Simulation summary

ZnTe (F-43m) with Al on 1.56% of the Zn sites (2.8×10²⁰ cm⁻³) (periodic array of neutral dopants, at the undoped r2SCAN+rVV10 lattice, no spin-orbit coupling) was studied in DFT (r2SCAN) (remark: the same calculation in HSE06 missed its lab check; the sampled k-points may miss some valleys), where its optical gap widening in a charged cell of the undoped host with as many extra electrons and a uniform positive background equals 0.530 eV, its electron optical mass in the jellium-doped pure host at equal carrier density equals 0.231 m_e and its Drude plasma frequency of the pristine host with the same electron concentration and a uniform compensating background equals 1.29 eV.
Within LAK on r²SCAN geometries, GaAlAs<sub>2</sub> (P-4m2) with a substitutional S concentration of 3.4×10²⁰/cm³ (1.56% of As lattice sites) (ordered alloy, periodically repeated neutral dopants, lattice constants fixed at the undoped r2SCAN values, no SOC) (remark: the same calculation in HSE06 missed its lab check) is found to have an absorption-edge blueshift of the pristine host in the rigid-band approximation (RBA) at equivalent electron doping of 0.184 eV, an electron effective mass from the plasma frequency (undoped host, rigid bands, same n) of 0.311 m_e and an unscreened plasma energy of the undoped host in the rigid-band approximation at the same electron concentration of 1.23 eV.
crystalline germanium (Fd-3m) with 6.8×10²⁰ cm⁻³ of beryllium impurities occupying 1.56% of the lattice sites (neutral dopants arranged periodically, fixed undoped r2SCAN cell, without spin-orbit interaction, E<sub>c</sub> evaluated at L) was studied in LAK on r²SCAN geometries (remark: the same calculation in HSE06 missed its lab check), where its Burstein–Moss shift ΔE<sub>BM</sub> (undoped host, rigid bands, same hole concentration) equals 0.877 eV, its optical effective mass of the undoped host at the same hole concentration in the rigid-band approximation equals 0.327 m_e and its bare plasma energy for the same number of holes in the rigid bands of the undoped host equals 2.40 eV.